r2SCAN run on ZnFe2TcO6 (space group R32) finished: formation energy = -1.64 eV per atom
r2SCAN+rVV10 run on NaSrLaBr6 (space group P3) finished: computed band gap = 3.64 eV
HSE06 run on Li6Mg4O7 (space group R-3m) finished: computed band gap = 6.39 eV
r2SCAN+rVV10 run on KMnCl3 (potassium manganese trichloride) (space group Imma) finished: density = 2.76 g/cm³, energy above competing phases = 7 meV/atom, cohesive energy = 3.62 eV/atom [observed: KMnCl3 (tetragonal perovskite): density 2.67 g/cm³ (flotation in toluene)]
PBE run on Na5LiAs (space group P4/nmm) finished: density = 1.53 g/cm³, energy above competing phases = 94 meV/atom, cohesive energy = 1.63 eV/atom, states at Fermi level = 0.40 per eV per atom
r2SCAN run on UPt2Sn2 (space group P4/nmm) finished: formation energy = -0.64 eV per atom
r2SCAN run on Th5Pt2In4 (space group Pbam) finished: volume = 26.7 Å³ per atom
r2SCAN run on tetragonal tungsten bronze Ba3Ta5O15 finished: shear modulus = 108 GPa, Young's modulus = 273 GPa